{"formula": "amorphous InGaZnO4 (cooled at 270 K/ps)", "case": "In atom (bonded to 5 O; to 6 O without the defect; 2.70 Å from the defect) at interstitial H (charge +1; as a hydroxyl; nearest metals Zn at 2.4 Å, Zn at 2.5 Å, Zn at 2.6 Å, Ga at 2.6 Å and In at 2.6 Å)", "xc": "HSE06 on r2SCAN geometries", "remark": "such values missed their lab check, which had only other elements; a learned potential made the glass", "C_Q (e²qQ/h) of ¹¹⁵In [MHz]": -218}
{"formula": "a-In2O3", "case": "In atom (bonded to 5 O at 2.08 to 2.24 Å), pristine structure from quench run 4", "xc": "HSE06 on r2SCAN geometries", "remark": "such values missed their lab check, which had only other elements; a learned potential made the glass; the sign means little, as η is near 1", "C_Q (e²qQ/h) of ¹¹⁵In [MHz]": 118}
{"formula": "amorphous In-Ga-Zn oxide (In:Ga:Zn = 1:1:2)", "case": "In atom (bonded to 5 O; 3.18 Å from the defect) at an O vacancy holding one H (charge +1; as H on metal; the missing O was bonded to 2 Ga and 1 Zn; nearest metals Ga at 1.7 Å, Ga at 1.9 Å, Zn at 2.0 Å, In at 3.2 Å and Zn at 3.4 Å)", "xc": "HSE06 on r2SCAN geometries", "remark": "such values missed their lab check, which had only other elements; a learned potential made the glass", "C_Q (e²qQ/h) of ¹¹⁵In [MHz]": -337}
{"formula": "amorphous In-Ga oxide (In:Ga = 3:1)", "case": "In atom (bonded to 6 O; 3.84 Å from the defect) at interstitial H (charge +1; as a hydroxyl; nearest metals Ga at 2.4 Å, In at 2.5 Å, Ga at 2.5 Å, In at 2.6 Å and In at 3.3 Å)", "xc": "LAK on r2SCAN geometries", "remark": "such values missed their lab check, which had only other elements; a learned potential made the glass", "C_Q (e²qQ/h) of ¹¹⁵In [MHz]": 83}
{"formula": "amorphous In-Ga-Zn oxide (In:Ga:Zn = 3:1:2)", "case": "In atom (bonded to 5 O; to 6 O without the defect; 2.06 Å from the defect) at an O vacancy (charge +2; the missing O was bonded to 1 In, 2 Ga and 1 Zn; nearest metals Zn at 2.0 Å, In at 2.1 Å, Ga at 2.2 Å, Ga at 2.3 Å and In at 3.7 Å)", "xc": "HSE06 on r2SCAN geometries", "remark": "such values missed their lab check, which had only other elements; a learned potential made the glass; includes a lasting rearrangement of the glass", "C_Q (e²qQ/h) of ¹¹⁵In [MHz]": -350}
{"formula": "a-In–Ga–Zn–O with cation ratio In:Ga:Zn = 4:1:1", "case": "In atom (bonded to 5 O; to 6 O without the defect; 2.51 Å from the defect) at an O vacancy (charge +2; the missing O was bonded to 3 In and 1 Ga; nearest metals Ga at 2.1 Å, In at 2.5 Å, In at 2.5 Å, In at 2.6 Å and Zn at 2.8 Å)", "xc": "HSE06 on r2SCAN geometries", "remark": "such values missed their lab check, which had only other elements; a learned potential made the glass", "C_Q (e²qQ/h) of ¹¹⁵In [MHz]": 195}
{"formula": "a-In–Ga–Zn–O with cation ratio In:Ga:Zn = 2:1:1", "case": "In atom (bonded to 6 O at 2.10 to 2.47 Å), pristine structure from quench run 7", "xc": "DFT-r2SCAN", "remark": "such values missed their lab check, which had only other elements; a learned potential made the glass", "C_Q (e²qQ/h) of ¹¹⁵In [MHz]": 267, "quadrupolar asymmetry parameter ηQ": 0.71}
{"formula": "a-In–Ga–Zn–O with cation ratio In:Ga:Zn = 4:2:3", "case": "In atom (bonded to 6 O at 2.09 to 2.42 Å), pristine structure from quench run 3", "xc": "r2SCAN with semicore states", "remark": "such values missed their lab check, which had only other elements; a learned potential made the glass", "C_Q (e²qQ/h) of ¹¹⁵In [MHz]": 109}
{"formula": "a-In–Ga–Zn–O with cation ratio In:Ga:Zn = 10:1:1", "case": "In atom (bonded to 5 O; 3.61 Å from the defect) at an O vacancy (charge 0; the missing O was bonded to 3 In; nearest metals In at 1.3 Å, In at 1.9 Å, In at 2.5 Å, In at 3.6 Å and In at 3.6 Å)", "xc": "DFT-r2SCAN", "remark": "such values missed their lab check, which had only other elements; a learned potential made the glass; includes a lasting rearrangement of the glass", "C_Q (e²qQ/h) of ¹¹⁵In [MHz]": -242, "quadrupolar asymmetry parameter ηQ": 0.39}